Simulation summary

r2SCAN gives the Au_Ba defect in tetragonal BaTiO3 (remark: the perfect host is probably unstable at 0 K) a gold Bader net charge at a total defect charge of +1 of 1.12 e and a gold Bader net charge at a total defect charge of -1 of 0.56 e.